Computed values

With DFT (PBEsol), we obtain for Hf2Ti3Fe in R-3m a volume of 16.6 A^3/atom.
Calculations on rhombohedral CoNiSi2Ti2 in R3m, #160 (+2% biaxial strain parallel to (0001)) with r2SCAN+rVV10 yield a volume of 14.7 A^3/atom.